Simulation summary

formula, symmetry, case, method, remark, result
TaCrGaC, P-6m2, "W substituting for Ta, 1 in 8", r2SCAN, -, average DOS within approximately ±0.4 eV of the Fermi level 0.413 states/eV per atom; spin polarization near EF 27.69 %; total spin magnetic moment of the cell 15.86 Bohr magnetons; largest local magnetic moment (spin contribution) 2.164 Bohr magnetons
Ge2Si5Sn5, P3m1, -, r2SCAN, -, average DOS within approximately ±0.4 eV of the Fermi level 0.079 states/eV per atom
MgSrZn, P-6m2, "Al replacing Zn (Al_Zn), 1 out of 12", HISS, -, average DOS within approximately ±0.4 eV of the Fermi level 0.621 states/eV per atom
Fe2Ni9Pd, P4/mmm, -, r2SCAN, -, average DOS within approximately ±0.4 eV of the Fermi level 0.777 states/eV per atom; spin polarization near EF -63.19 %; largest local magnetic moment (spin contribution) 3.173 Bohr magnetons
Fe7Ga3, P-1, "Sn replacing Ga (Sn_Ga) (next to 12 Fe), 1 out of 9", HSE06, -, average DOS within approximately ±0.4 eV of the Fermi level 0.350 states/eV per atom; spin polarization near EF -30.81 %; total spin magnetic moment of the cell 56.35 Bohr magnetons; largest local magnetic moment (spin contribution) 2.926 Bohr magnetons
Pd3V2, I4/mmm, -, HSEsol, -, average DOS within approximately ±0.4 eV of the Fermi level 0.683 states/eV per atom
CHf4N4Zr, I4mm, "neutral native C interstitial (C_i), periodic cell with 50 atoms", AM05, -, average DOS within approximately ±0.4 eV of the Fermi level 0.255 states/eV per atom
Ga4Ni3RhY2, C222, "Co replacing Ni (Co_Ni) (4-fold site), 1 out of 9", HSE12s, -, average DOS within approximately ±0.4 eV of the Fermi level 0.435 states/eV per atom
Al3Au8La3, P-1, "neutral La-site vacancy (V_La) (8-fold site), periodic cell with 28 atoms", vdW-DF2, -, average DOS within approximately ±0.4 eV of the Fermi level 0.521 states/eV per atom
MgTi2Sn, P4/mmm, "Pb substituting for Mg, 1 in 8", vdW-DF2, -, average DOS within approximately ±0.4 eV of the Fermi level 0.996 states/eV per atom
AgAs3Ca2Cu4, C222, "Te replacing As (Te_As) (4-fold site), 1 out of 9", HSE03, -, average DOS within approximately ±0.4 eV of the Fermi level 0.241 states/eV per atom
Fe6Ge6Mg, P6/mmm, "neutral Fe-on-Ge antisite defect (Fe_Ge) (site 2 of 3), periodic cell with 39 atoms", LDA, -, average DOS within approximately ±0.4 eV of the Fermi level 0.711 states/eV per atom; spin polarization near EF -27.09 %; total spin magnetic moment of the cell 37.26 Bohr magnetons; largest local magnetic moment (spin contribution) 3.028 Bohr magnetons
MoS8W2Zr, Pmm2, -, GAM, -, average DOS within approximately ±0.4 eV of the Fermi level 0.284 states/eV per atom
Mo3S6Se2V, Imm2, "Te replacing Se (Te_Se), 1 out of 4", rev-vdW-DF2, doubtful, average DOS within approximately ±0.4 eV of the Fermi level 0.359 states/eV per atom
CoNiCuSi, F-43m, "Mn substituting for Co, 1 in 8", EV93, -, average DOS within approximately ±0.4 eV of the Fermi level 0.631 states/eV per atom
Hf3OZr, Pm-3m, -, HSE12, -, average DOS within approximately ±0.4 eV of the Fermi level 0.459 states/eV per atom; Hill-averaged shear modulus GH 88.94 GPa; Hill-averaged Young's modulus 220.6 GPa; stiffness matrix element C11 220.3 GPa; stiffness matrix element C12 102.2 GPa; stiffness matrix element C44 117.0 GPa